Computed values

Within r²SCAN+rVV10, the band of the Si-H stretch of SiH bonded to Ge and two Si (one mode per cell) at the reacting site after the step SiH3CH3(g) → SiH2CH3* + H* (at the two atoms of one dimer (bare Si and bare Ge)) on clean, 2×1-reconstructed (001) face of silicon (2.4 nm² cell) (remark: the product may have lower forms) is found to have a harmonic wavenumber of 2159 cm-1, an anharmonic wavenumber (Morse estimate) of 2078 cm-1 and a harmonic wavenumber with D in place of H of 1553 cm-1. The band of the Hf-N stretch of N bonded to two C and Hf (mixed with the skeletal bend at N bonded to two C and Hf; the lower in wavenumber of 2 such; 2 modes per cell) at the reacting site before the step O-H* + O-Hf(NEtMe)3* → (O)2Hf(NEtMe)2* + HNEtMe (earlier: Hf(NEtMe)4 binds at O-H and loses NEtMe as HNEtMe) on amorphous SiO2 surface carrying 4.1 × 10¹⁴ OH/cm² (1.5 nm² cell) was studied in rev-vdW-DF2 (remark: such values missed their lab check in r2SCAN+rVV10; one small patch, and a learned potential made the glass), where its harmonic wavenumber (intensity-weighted mean) equals 501 cm-1. Within RPBE at r²SCAN's lattice, interstitial H in α-Al2O3 (R-3c) (charge +1, C1 symmetry, local vibrational mode: the 2nd highest of 3, a bend or wag of H across its bond to O) is found to have a harmonic wavenumber of 1279 cm-1. Within HSE06 at r²SCAN's lattice, a hydrogen–carbon defect pair (H_i–C_Si) in 4H-SiC (4H polytype, charge +1, Cs symmetry, local vibrational mode: the 3rd highest of 6) (remark: may lie within the host's longitudinal optical band) is found to have a harmonic wavenumber (96-site cell, one k-point) of 1027 cm-1. A hydrogen–arsenic defect pair (H_i–As_N) in wurtzite GaN (P6_3mc, hexagonal) (charge -1, Cs symmetry, local vibrational mode: the 3rd highest of 3) was studied in HSE06 at r²SCAN's lattice, where its harmonic wavenumber equals 1212 cm-1. The band of the rock of CH3 bonded to Si (the lower in wavenumber of 2 such; one mode per cell) at the reacting site after the step O-H* + SiMe2(NMe2)2 → O-SiMe2(NMe2)* + HNMe2 on hydroxylated m-HfO2(-111) with 2.3 terminal and 2.3 bridging OH groups per nm² (1.3 nm² cell) was studied in DFT (PBEsol) (remark: such values missed their lab check in r2SCAN+rVV10; the product may have lower forms), where its harmonic wavenumber equals 698 cm-1. Within r²SCAN+rVV10, the band of the symmetric N-H stretch of weakly hydrogen-bonded NH2 bonded to Si (7 modes per cell) at the reacting site before the step N-H* + MoF6 → N-MoF5* + HF on β-Si3N4(0001) covered with NH2 (6.0 nm⁻²) and NH (6.0 nm⁻²) (1.5 nm² cell) (remark: such values missed their lab check in r2SCAN+rVV10) is found to have a harmonic wavenumber (intensity-weighted mean) of 3499 cm-1 and a harmonic wavenumber with D in place of H of 2529 cm-1.